Calculated properties

Interstitial N in Al7BN8 [Cm] was studied in r2SCAN with HSE06 band edges (remark: further charges may be stable), where its ZPL position for hole capture by a center of charge -1 equals 2.66 eV, its reorganisation energy λ for hole capture by a centre of charge -1 equals 1.18 eV, its average phonon energy for hole capture in charge state -1 equals 76 meV, its lower limit on the Huang–Rhys factor for hole capture by a center of charge -1 equals 15.5, its classical hole capture barrier (q = -1) equals 0.47 eV and its vertical emission energy for radiative hole capture by the -1 state equals 1.48 eV.
Within r2SCAN meta-GGA, a chemically disordered alloy of Ca0.75Ba0.25Al4 [I4/mmm, no. 139] is found to have a V/N of 21.7 Å³/atom.
O vacancy in Na2HfSi2O7 [P-1] (site 2i at 0.32 0.78 0.04, in the growth that favours it most) was studied in r2SCAN with HSE06 band edges, where its formation energy with the Fermi level at midgap equals 0.95 eV.
S on Si's site next to Sn on Si's site in diamond cubic Si [Fd-3m] was studied in HSE06 hybrid DFT, where its complex binding energy for EF at the VBM (positive = bound) equals 0.45 eV, its complex binding energy for EF at midgap (positive = bound) equals 0.41 eV, its complex binding energy for EF at the CBM (positive = bound) equals 0.32 eV and its complex binding energy for neutral defects (positive = bound) equals 0.32 eV.